formula  case  theory  remark  ionisation energy [eV]
germanium monosulfide  free-standing 2D crystal, under an in-plane biaxial strain of +0.5%  HSE06@PBE  -  4.90
molybdenum trioxide  free-standing 2D crystal  PW91+SOC  -  8.57
lead(II) oxide  free-standing 2D crystal  DFT-PBEsol  -  4.82
TiSeTe  free-standing 2D crystal  DFT-PBE  -  5.48
TiSSe  free-standing 2D crystal, same cell size and shape as HfSSe  DFT-PBE  doubtful  5.66
In3GaSe4  free-standing 2D crystal  HSE06@PBE  doubtful  6.39
SnGeO4  free-standing 2D crystal  rSCAN  -  8.93
cadmium iodide  free-standing 2D crystal  DFT-HSE06  -  7.10
gallium telluride  free-standing 2D crystal  DFT-r2SCAN  -  5.52
tungsten ditelluride  free-standing 2D crystal  r²SCAN+SOC  -  4.56
AlBP2  free-standing 2D crystal  PBE0@PBE  -  5.98
ScGe2SbS5  sheet, +0.5% biaxial strain in its plane  DFT-HSE06  doubtful  6.66